First-principles data

## Ca (Im-3m), (211) surface, ending in Ca over Ca
DFT-r2SCAN results
shift of the outer Ca atoms toward the vacuum, relative to the slab midplane: -0.30 Å